Calculated properties

We ran HSE06+D3(BJ) on Nb substituting for Hf (site 1 of 3) in Hf3Ti2Se9Te (P3m1) (1 in 9) and found that its density of states within about 0.4 eV of the Fermi level is 0.218 states/eV per atom. When the (10-10) surface of MgZrSb2 (P-3m1) (14.1 Å film) is calculated with r²SCAN, the work function is 4.8 eV. When the (110) face of tetragonal La2MgY (P4mm, tetragonal) (5.2 Å film) is calculated with r²SCAN, the density of states within about 0.2 eV of the Fermi level is 1.545 states/eV per atom. We ran r2SCAN+SOC on SrMg2Pt (R3m) and found that its density of states within about 0.4 eV of the Fermi level is 0.518 states/eV per atom.